DFT results

- cleavage of CHNH* into CNH* and H* on the Al/Cu-terminated (101) surface of θ-phase CuAl2: harmonic transition-state theory on rev-vdW-DF2 (remark: this method missed its lab check on barriers) log10 of the forward rate constant in s⁻¹ (200 °C) -2.8, log10 of the forward rate constant in s⁻¹ (300 °C) 0.0, log10 of the forward rate constant in s⁻¹ (400 °C) 2.0, log10 of the backward rate constant in s⁻¹ (300 °C, per site at unit coverages) 3.4
- cyclo[CH2CH2CH2CH2CH2CH2CH2CH2]* → cyclo[CH2CH2CH2CH2CH2CH2CH2CH]* + H* on Ir(100): harmonic transition-state theory on rev-vdW-DF2 (remark: this method missed its lab check on barriers) log10 of the forward rate constant in s⁻¹ (200 °C) 9.0, log10 of the forward rate constant in s⁻¹ (300 °C) 9.6, log10 of the forward rate constant in s⁻¹ (400 °C) 10.1, log10 of the backward rate constant in s⁻¹ (300 °C, per site at unit coverages) 6.4, log10 of the reaction probability per collision from the gas (300 °C) -0.1
- reaction Ru(EtCp)2* → Ru(cyclo[C(CHCH3)CHCHCHCH])(EtCp)* + H* on Al-terminated RuAl(100) precovered with 1.2 (EtCp) per nm², in-plane cell area 1.61 nm²: harmonic transition-state theory on rev-vdW-DF2 (remark: this method missed its lab check on clean surfaces' barriers; the layer rearranges into a higher form than its reference, and a lower one may exist; the search may have missed a lower arrangement of the layer; may be too fast, as any rise to the separated fragments isn't counted) log10 of the forward rate constant in s⁻¹ (200 °C) -2.0, log10 of the forward rate constant in s⁻¹ (300 °C) 0.5, log10 of the forward rate constant in s⁻¹ (400 °C) 2.3, log10 of the reaction probability per collision from the gas (300 °C, if the layer doesn't block it) -10.2
- reaction Ni(iPr-dad)* → Ni* + iPr-dad* on Al-terminated NiAl(100), iPr-dad: 1,4-diisopropyl-1,4-diazabutadiene: harmonic transition-state theory on rev-vdW-DF2 (remark: this method missed its lab check on barriers; the saddle has no imaginary mode on a rigid slab; the barrier may be too low, as DFT didn't follow the whole path; an earlier saddle may be higher) log10 of the forward rate constant in s⁻¹ (200 °C) 5.1, log10 of the forward rate constant in s⁻¹ (300 °C) 6.3, log10 of the forward rate constant in s⁻¹ (400 °C) 7.3, log10 of the backward rate constant in s⁻¹ (300 °C, per site at unit coverages) 2.8
- elementary step MoOCl4* → MoCl4* + O* on Si-covered Mo(321) with 5.4 preadsorbed Si atoms per nm², in-plane cell area 1.11 nm²: harmonic transition-state theory on optB88-vdW//rev-vdW-DF2 (remark: the same calculation in rev-vdW-DF2 missed its lab check on clean surfaces' barriers; it may split as it lands; the barrier may be too high, as the path starts above the reactants' lowest state; may be too fast, as any rise to the separated fragments isn't counted; further bonds break past the saddle) log10 of the forward rate constant in s⁻¹ (200 °C) 7.2, log10 of the forward rate constant in s⁻¹ (300 °C) 8.2, log10 of the forward rate constant in s⁻¹ (400 °C) 8.9
- Cl transfer to the surface (SiCl4* → SiCl3* + Cl*) on the Si-terminated (112) slab of tetragonal WSi2 with a preadsorbed O layer of 2.4 atoms nm⁻², in-plane cell area 1.24 nm²: harmonic transition-state theory on optB88-vdW//rev-vdW-DF2 (remark: the same calculation in rev-vdW-DF2 missed its lab check on clean surfaces' barriers; the layer rearranges into a lower form than its reference; the layer has a lower arrangement that the search missed; counts from the reactant's rearranged layer; the top may be too high, as its layer is in a higher form than the reactant's) log10 of the forward rate constant in s⁻¹ (200 °C) 2.4, log10 of the forward rate constant in s⁻¹ (300 °C) 4.2, log10 of the forward rate constant in s⁻¹ (400 °C) 5.4
- the reaction SiHI3* → SiI3* + H* on Co/Si-terminated CoSi2(110): harmonic transition-state theory on rev-vdW-DF2 (remark: this method missed its lab check on barriers; it probably has a faster way to split; the saddle is mainly another motion than the bond's breaking) log10 of the forward rate constant in s⁻¹ (200 °C) 9.8, log10 of the forward rate constant in s⁻¹ (300 °C) 10.3, log10 of the forward rate constant in s⁻¹ (400 °C) 10.6, log10 of the backward rate constant in s⁻¹ (300 °C, per site at unit coverages) 0.5, log10 of the reaction probability per collision from the gas (300 °C) 0.0
- the reaction Hf(NH)Br* + H* → Hf(NH)* + HBr* on Hf/N-terminated HfN(100): harmonic transition-state theory on optB88-vdW//rev-vdW-DF2 (remark: the same calculation in rev-vdW-DF2 missed its lab check on barriers; freeing the products takes more than this barrier; probably too high; only an estimate, as no saddle converged; a reactant or product has no intact minimum) log10 of the forward rate constant in s⁻¹ (200 °C, per site at unit coverages) -24.5, log10 of the forward rate constant in s⁻¹ (300 °C, per site at unit coverages) -17.6, log10 of the forward rate constant in s⁻¹ (400 °C, per site at unit coverages) -12.7
- dissociation of adsorbed SiClCH3 into adsorbed SiCH3 and Cl on Mo/Si-terminated tetragonal MoSi2(110): harmonic transition-state theory on rev-vdW-DF2 (remark: this method missed its lab check on barriers) log10 of the forward rate constant in s⁻¹ (200 °C) 12.5, log10 of the forward rate constant in s⁻¹ (300 °C) 12.5, log10 of the forward rate constant in s⁻¹ (400 °C) 12.5, log10 of the backward rate constant in s⁻¹ (300 °C, per site at unit coverages) 9.0
- F atom transfer from adsorbed SiHF3 to the Si-terminated Mo5Si3(110) surface, leaving SiHF2*: harmonic transition-state theory on r2SCAN+rVV10//rev-vdW-DF2 (remark: the same calculation in rev-vdW-DF2 missed its lab check on barriers) log10 of the forward rate constant in s⁻¹ (200 °C) 1.8, log10 of the forward rate constant in s⁻¹ (300 °C) 3.5, log10 of the forward rate constant in s⁻¹ (400 °C) 4.6, log10 of the backward rate constant in s⁻¹ (300 °C, per site at unit coverages) -2.9, log10 of the reaction probability per collision from the gas (300 °C) -9.5
- the reaction Ru(CH2CHCHCH2)(PhEt)* + O* → Ru(PhEt)* + CH2CHCHCH2O* on Ru(0001) precovered with 7.5 O per nm², 1.59 nm² cell, PhEt: ethylbenzene: harmonic transition-state theory on rev-vdW-DF2 (remark: this method missed its lab check on clean surfaces' barriers; an adsorbate's ring lies on the surface, and has nearly left its metal; an adsorbed state may be short-lived; the barrier may be far too high, as the path may not begin at the reactant's lowest pose; only an estimate, as no saddle converged; may be too fast, as any rise to the separated fragments isn't counted) log10 of the forward rate constant in s⁻¹ (200 °C, per site at unit coverages) -8.3, log10 of the forward rate constant in s⁻¹ (300 °C, per site at unit coverages) -4.4, log10 of the forward rate constant in s⁻¹ (400 °C, per site at unit coverages) -1.7
- the reaction Ti(CH3)2Cp2* → Ti(CH3)2(Cp)* + (Cp)* on Si/Ti-terminated C54-TiSi2(131) (axes a < b < c): harmonic transition-state theory on rev-vdW-DF2 (remark: this method missed its lab check on barriers; only an estimate, as no saddle converged) log10 of the forward rate constant in s⁻¹ (200 °C) 2.5, log10 of the forward rate constant in s⁻¹ (300 °C) 4.8, log10 of the forward rate constant in s⁻¹ (400 °C) 6.3, log10 of the backward rate constant in s⁻¹ (300 °C, per site at unit coverages) -14.6, log10 of the reaction probability per collision from the gas (300 °C) 0.0